Calculated properties

Compound & Case & Theory & Remark & Result \\
\hline
the gas-phase abstraction SiH(N(CH3)2)3 + H → Si(N(CH3)2)3 + H2 & - & r²SCAN-D4//ωB97X-D3(BJ) & - & molar reaction enthalpy Δ$_{r}$H at T = 298 K -56.0 kJ mol⁻¹ \\
gas-phase reaction LaBr3 + NH3 → LaBr2(NH2) + HBr & - & PBE0-D3(BJ) & not checked against measurements & ΔH(298 K) of reaction 121.2 kJ mol⁻¹; ΔS(298 K, 1 bar) for the reaction 12 J/(mol K) \\
gas-phase reaction RuO4 → RuO2 + O2 & - & PBE0-D3(BJ) & not checked against measurements & enthalpy change for the reaction at 298 K 264.9 kJ mol⁻¹; reaction entropy change, ΔS$_{r}$, at 298 K and 1 bar 185 J/(mol K) \\
gas-phase reaction Mo(PhMe)2 → Mo(PhMe) + PhMe & - & r²SCAN+rVV10//PBE0-D3(BJ) & not checked against measurements & enthalpy change for the reaction at 298 K 362.8 kJ mol⁻¹ \\
gas-phase reaction TaEt5 + H2S → TaEt4(SH) + C2H6 & - & r²SCAN-D4//PBE0-D3(BJ) & not checked against measurements & ΔH(298 K) of reaction -136.1 kJ mol⁻¹ \\
gas-phase reaction MoOCl4 + SiCl(OSiH3)3 → Mo(OSi(OSiH3)3)Cl5 & second reactant: a molecular model of a chloride; surface modeled: silica & PBE0-D3(BJ)//ωB97X-D3(BJ) & not checked against measurements & molar reaction enthalpy Δ$_{r}$H at T = 298 K 16.6 kJ mol⁻¹ \\
gas-phase reaction In(NEtMe)3 + NH3 → In(NH2)(NEtMe)2 + HNEtMe & - & ωB97M-V//PBE0-D3(BJ) & not checked against measurements & ΔH(298 K) of reaction -1.6 kJ mol⁻¹; reaction Gibbs free energy at 298 K and 1 bar -15 kJ mol⁻¹; reaction Gibbs free energy at 500 K and 1 bar -25 kJ mol⁻¹; reaction Gibbs free energy at 700 K and 1 bar -36 kJ mol⁻¹ \\
exchange reaction GaF$_{3}$(g) + Al(C$_{2}$H$_{5}$)$_{3}$(g) → Ga(C$_{2}$H$_{5}$)F$_{2}$(g) + Al(C$_{2}$H$_{5}$)$_{2}$F(g) & - & PW6B95-D3(BJ)//ωB97X-D3(BJ) & not checked against measurements & molar reaction enthalpy Δ$_{r}$H at T = 298 K -148.4 kJ mol⁻¹ \\
O-atom transfer MoO$_{2}$F$_{2}$(g) + CO(g) → MoOF$_{2}$(g) + CO$_{2}$(g) & - & CCSD(T)//ωB97X-D3(BJ) & the same calculation in ωB97M-V missed its lab check on transition metals' reaction enthalpies & molar reaction enthalpy Δ$_{r}$H at T = 298 K 97.6 kJ mol⁻¹ \\
gas-phase reaction Cd(OEt)2 → CdH(OEt) + MeCHO & - & PBE0-D3(BJ) & not checked against measurements & ΔH(298 K) of reaction 53.2 kJ mol⁻¹; ΔS(298 K, 1 bar) for the reaction 177 J/(mol K) \\
gas-phase reaction MoCpEt(CO)3 → MoCpH(CO)3 + C2H4 & - & ωB97M(2)//PBE0-D3(BJ) & not checked against measurements & ΔH(298 K) of reaction 54.7 kJ mol⁻¹ \\
the gas-phase reaction B(OtBu)3 + HF → BF(OtBu)2 + tBuOH & - & r²SCAN-D4//PBE0-D3(BJ) & not checked against measurements & ΔH(298 K) of reaction -24.2 kJ mol⁻¹ \\
gas-phase oxidative addition Ir(MeCp) + NH3 → IrH(MeCp)(NH2) & - & PW6B95-D3(BJ)//ωB97X-D3(BJ) & the same calculation in ωB97M-V missed its lab check on transition metals' reaction enthalpies; strong spin-orbit coupling is left out & molar reaction enthalpy Δ$_{r}$H at T = 298 K -293.2 kJ mol⁻¹ \\
gas-phase reaction Y(Me-amd)3 + H2O → Y(OH)(Me-amd)2 + HMe-amd & Me-amd: N,N'-dimethylacetamidinato & ωB97M(2)//PBE0-D3(BJ) & not checked against measurements & ΔH(298 K) of reaction 18.5 kJ mol⁻¹ \\
the gas-phase reaction AlH2(CH2CHCH2) → AlH2 + CH2CHCH2 & - & ωB97M-V//PBE0-D3(BJ) & not checked against measurements & enthalpy change for the reaction at 298 K 301.3 kJ mol⁻¹ \\
gas-phase reaction Sn(vinyl)4 → SnH(vinyl)3 + C2H2 & - & ωB97M(2)//PBE0-D3(BJ) & not checked against measurements & ΔH(298 K) of reaction 155.5 kJ mol⁻¹ \\
gas-phase reaction Mo(NMe2)4 + NH3 → Mo(NH2)(NMe2)3 + HNMe2 & - & PBE0-D3(BJ) & not checked against measurements & ΔH(298 K) of reaction 22.3 kJ mol⁻¹; ΔS(298 K, 1 bar) for the reaction 35 J/(mol K) \\
the gas-phase protolysis TaCl5 + (CH3)2NNH2 → Ta(CH3N(CH3)NH)Cl4 + HCl & - & r²SCAN-D4//ωB97X-D3(BJ) & the same calculation in ωB97M-V missed its lab check on transition metals' reaction enthalpies & molar reaction enthalpy Δ$_{r}$H at T = 298 K -19.5 kJ mol⁻¹ \\
the gas-phase reaction Ru(tmm)(CO)2 + SiH3NHSiH3 → RuH(N(SiH3)2)(tmm)(CO)2 & second reactant: a molecular model of an imide bridge; surface modeled: silicon nitride; tmm: trimethylenemethane & r²SCAN-D4//ωB97X-D3(BJ) & not checked against measurements; the pair has a much lower bound form, so the molecule may stay on the site instead; a species has a lower, rearranged form; a species is a high-lying triplet, not what would really form & molar reaction enthalpy Δ$_{r}$H at T = 298 K 130.2 kJ mol⁻¹ \\
gas-phase reaction Ge2H6 + NH3 → GeH3(NH2) + GeH4 & - & r²SCAN-D4//PBE0-D3(BJ) & not checked against measurements & ΔH(298 K) of reaction 35.6 kJ mol⁻¹ \\
gas-phase reaction Co(acac)2 → Co(acac) + acac & acac: acetylacetonate & r²SCAN-D4//PBE0-D3(BJ) & not checked against measurements & enthalpy change for the reaction at 298 K 434.1 kJ mol⁻¹ \\
the gas-phase reaction Al(CH3CH(CH2)CH3)2Br → Al(CH3CH(CH2)CH3)(CH3)Br + CH3CHCH2 & - & rev-vdW-DF2//PBE0-D3(BJ) & not checked against measurements & enthalpy change for the reaction at 298 K 74.9 kJ mol⁻¹ \\
the gas-phase reaction SiMe3(NHSiMe3) + NH3 → SiMe3(NH2) + SiMe3(NH2) & - & ωB97M(2)//PBE0-D3(BJ) & not checked against measurements & ΔH(298 K) of reaction 16.5 kJ mol⁻¹ \\
gas-phase reaction ZnF2 + NH3 → ZnF(NH2) + HF & - & ωB97M-V//PBE0-D3(BJ) & not checked against measurements & ΔH(298 K) of reaction 38.5 kJ mol⁻¹; reaction Gibbs free energy at 298 K and 1 bar 35 kJ mol⁻¹; reaction Gibbs free energy at 500 K and 1 bar 32 kJ mol⁻¹; reaction Gibbs free energy at 700 K and 1 bar 29 kJ mol⁻¹ \\
the gas-phase reaction GeMe3(NHiPr) → GeMe3(NH2) + propene & - & ωB97M(2)//PBE0-D3(BJ) & not checked against measurements & ΔH(298 K) of reaction 67.3 kJ mol⁻¹ \\
gas-phase reaction SiI3OH → SiI2OH + I & - & r²SCAN-D4//PBE0-D3(BJ) & not checked against measurements & enthalpy change for the reaction at 298 K 271.5 kJ mol⁻¹ \\
the gas-phase reaction WCl4 → WCl3 + Cl & - & CCSD(T)//PBE0-D3(BJ) & - & enthalpy change for the reaction at 298 K 357.4 kJ mol⁻¹ \\
gas-phase reaction Al(C2H5)Cl2 → AlHCl2 + C2H4 & - & r²SCAN-D4//PBE0-D3(BJ) & the same calculation in ωB97M-V missed its lab check & enthalpy change for the reaction at 298 K 136.7 kJ mol⁻¹ \\
vapor-phase conversion of Ga(CH$_{3}$)$_{3}$ and CH$_{3}$ into Ga(CH$_{2}$)(CH$_{3}$)$_{2}$ and CH$_{4}$ by an abstraction mechanism & - & CCSD(T)//ωB97X-D3(BJ) & - & molar reaction enthalpy Δ$_{r}$H at T = 298 K -22.7 kJ mol⁻¹ \\
exchange reaction SiHCl$_{3}$(g) + Al(CH$_{3}$)$_{3}$(g) → SiHCl$_{2}$CH$_{3}$(g) + Al(CH$_{3}$)$_{2}$Cl(g) & - & PW6B95-D3(BJ)//ωB97X-D3(BJ) & not checked against measurements & molar reaction enthalpy Δ$_{r}$H at T = 298 K -93.6 kJ mol⁻¹ \\
gas-phase reaction CoCp(CO)2 + HF → CoF(CO)2 + CpH & - & PBE0-D3(BJ) & not checked against measurements; a ground state's spin is unsure & ΔH(298 K) of reaction 108.0 kJ mol⁻¹; ΔS(298 K, 1 bar) for the reaction 64 J/(mol K) \\
gas-phase reaction Ta(N(CH3)2)5 → Ta(CH3NCH2)(N(CH3)2)3 + HN(CH3)2 & - & r²SCAN-D4//PBE0-D3(BJ) & not checked against measurements & enthalpy change for the reaction at 298 K 103.1 kJ mol⁻¹ \\